When a Pt atom occupying a Ni lattice site in nickel nitride Ni₃N (P6₃22) (1 out of 18) is calculated with r²SCAN+rVV10, the density of states within about 0.4 eV of the Fermi level is 0.648 states/eV per atom.
When a neutral vacancy on the C sublattice (site 1 of 5) in zirconium tungsten titanium carbide ZrWTi₃C₅ (R3m) (40 atoms per supercell) is calculated with DFT (PBEsol), the density of states within about 0.4 eV of the Fermi level is 0.282 states/eV per atom.
We ran DFT (PBEsol) on neutral antisite La on the Ca sublattice in calcium lanthanum selenide CaLaSe₂ (I4₁/amd) (32 atoms per supercell) and found that its density of states within about 0.4 eV of the Fermi level is 0.410 states/eV per atom.
When B2 CoGa (Pm-3m) is calculated with optPBE-vdW, the density of states within about 0.4 eV of the Fermi level is 0.625 states/eV per atom.